When interstitial B in zinc-blende SiGe (space group F-43m) (an ordered alloy, net spin 0 μB at charge +1 and 1 μB at charge 0, in a metastable form at charge +1) is calculated with DFT-r2SCAN (remark: one charge is never the lowest (negative U); from an extrapolated curve; such barriers missed their lab check, and real ones can be far lower), the classical capture barrier from the configuration-coordinate curves (hole capture at charge 0) is 0.03 eV.
When randomly distributed Ta vacancies in tantalum mononitride (space group Fm-3m) (2.9 per 100 lattice sites, or 6% of the Ta sites) is calculated with DFT-PBEsol (remark: the perfect host distorts too), the density is 14.8 g/cm³ and the volume change from the perfect crystal with as many sites (uncertain by 0.5 points or more) is -1.2 %.